First-principles data

Within GGA-PBEsol, RbAcS<sub>2</sub> (space group P6<sub>3</sub>/mmc, no. 194) (remark: without LO-TO splitting) is found to have a highest-frequency Γ mode without LO–TO splitting of 246 cm⁻¹. Within PBE0-1/3, LaLuTa<sub>2</sub>O<sub>8</sub> (space group C2, no. 5) (remark: without LO-TO splitting) is found to have a highest-frequency Γ mode without LO–TO splitting of 838 cm⁻¹.